Computed values

According to r2SCAN, Fe at an interstitial site (Fe_{i}) in monoclinic HfO2 (total magnetization (μB): 4 for q = +2, 3 for q = +1) (remark: the spin is unsure; a lower electronic state was found; the host also self-traps holes; such energies were too low in their lab check) has a vertical emission energy for recombination of a valence band hole with the defect in charge state +1 of 1.67 eV and an E_abs for hole photoemission to the valence band from q = +2 (vertical) of 3.41 eV. At the DD-r²SCAN level, the H-vacancy pair (H_{i}–V_{O}) in ordered Hf0.5Zr0.5O2 in Pc, #7 (O site, CN = 2 Hf + 2 Zr, ⟨d⟩ = 2.19 Å, M = 0 μB (q = -1) and 1 μB (q = -2), metastable geometry for q = -2) (remark: the host also self-traps holes; such values missed their lab check) shows a vertical emission energy for recombination of a valence band hole with the defect in charge state -2 of 4.83 eV.